Simulation summary

At the HSE06 on r²SCAN+rVV10 geometries level, t-Hf$_{0.5}$Zr$_{0.5}$O$_{2}$:Ca (P42/nmc) with 3.12% Ca on the cation sublattice and 1.56% charge-compensating V_O on the O sublattice (epitaxial constraint: polar phase (111), biaxial strain -3%, orientation of lowest energy for this phase, 1 SQS, Zr$_{16}$Hf$_{15}$CaO$_{63}$) (remark: the same calculation in r2SCAN+rVV10 missed its lab check; the tetragonal cell is distorted, and is tetragonal only on average) shows a ΔE vs. polar Pca21 film of -40.7 meV per formula unit.

According to ωB97X-D3(BJ), a reaction intermediate of Ga(CH$_{3}$)$_{3}$ + Al(C$_{2}$H$_{5}$)$_{3}$ → Ga(C$_{2}$H$_{5}$)(CH$_{3}$)$_{2}$ + Al(C$_{2}$H$_{5}$)$_{2}$(CH$_{3}$) (ligand exchange, gas phase) (in the singlet state, with the new bonds and those yet to be cleaved) has a S$_{rel}$ (298 K, 1 bar, separated reactants as zero) of -207.7 J/(mol K), a r(Ga–Al) for the extra bond linking the two reactants of 2.53 Å, a Mayer bond order of the extra gallium–aluminum bond connecting the two reactant fragments of 0.23 and a Σq_Hirshfeld (atoms of reactant 1) of 0.02 e.

At the rev-vdW-DF2 level, the reaction CH3CHCH2* → CH3CHCH* + H* on Si-terminated tetragonal WSi2(112) (remark: this method missed its lab check) shows an activation energy from the adsorbed reactant of 1.11 eV and a saddle-point energy with respect to the gaseous reactant of -0.23 eV.

At the ωB97M-V//ωB97X-D3(BJ) level, the gas-phase dissociative ionization e⁻ + Mo(iPr)F5 → MoF5 + iPr⁺ + 2 e⁻ (remark: not checked against measurements) shows an E$_{th}$ (thermochemical, 0 K) of 8.22 eV.

At the r²SCAN with a full core hole level, an O atom (of a hydroxyl; neighbours In at 2.22 Å (which has 6 O), In at 2.25 Å (6 O), Zn at 2.32 Å (5 O); H at 0.976 Å; 0.98 Å from the defect) at interstitial H (charge +1; as a hydroxyl; nearest metals Zn at 2.3 Å, In at 2.7 Å, In at 2.7 Å, In at 2.8 Å and Zn at 3.0 Å) in InGaZnO$_{4}$ quenched into the amorphous state at 3 K ps⁻¹ (1 eV broadening applied, energy calibrant: measured ZnO peak) (remark: such values missed their lab check; a learned potential made the glass) shows an O K-edge onset energy (σ = 0.25 Mb) of 533.43 eV, an O K-edge XAS intensity-weighted average energy (IWAE, 528–548 eV) of 538.99 eV, a X-ray absorption peak energy E$_{p}$ (O K edge, 1st of 2 peaks) of 535.6 eV and an energy of the 2nd of 2 peaks in the O K-edge XANES of 539.3 eV.

According to transition-state theory on ωB97M-V//r²SCAN+rVV10, 3-hexyne adsorbed on methylated amorphous SiO2 (a model of SiOCH), with 2.8 Si-CH3 and 1.4 OH per nm² (1.45 nm² cell, gas at 10 Pa) (remark: not checked against measurements; one patch of a glass that a learned potential made; the slab may have a lower form) has a base-10 logarithm of the equilibrium fractional coverage of the intact adsorbate at 250 °C, without reactions of -5.6.

At the rev-vdW-DF2 level, the transition state for diffusion of F into the stepped Mo(321) surface (1.8 F/nm², most stable surface site ↔ most stable subsurface site within the top 2.15 Å) shows a height h of F above the top atoms of the bare surface of -2.37 Å, a nearest F–Mo separation of 2.06 Å and a net charge on fluorine (Bader partitioning) of -0.82 e.

According to hybrid DFT (HSE06), the point defect Pd$_{Ga}$ in cubic GaAs (remark: a charge may not be stable; a lower state may be missing) has an emission linewidth at room temperature for electron capture by the 0 charge state of 0.24 eV.